Simulation summary

WPdSrO6 (P312) / r2SCAN meta-GGA (remark: signs depend on the cell's orientation) / electrooptic constant r22 0.92 pm/V / electrooptic constant r41 -0.33 pm/V
YSiF7 (P21) / r2SCAN meta-GGA (remark: signs depend on the cell's orientation) / electrooptic constant r41 -0.07 pm/V / electrooptic constant r22 -0.07 pm/V
SnZnAsP (I2_12_12_1) / r2SCAN meta-GGA (remark: signs depend on the cell's orientation) / electrooptic constant r63 -3.04 pm/V / electrooptic constant r41 -3.03 pm/V / electrooptic constant r52 -3.02 pm/V
Ag2SiSe3 (Cc) / r2SCAN and r2SCAN+rVV10 (remark: signs depend on the cell's orientation) / electrooptic constant r53 -1.04 pm/V / electrooptic constant r51 -0.89 pm/V / electrooptic constant r13 -0.81 pm/V / electrooptic constant r33 -0.23 pm/V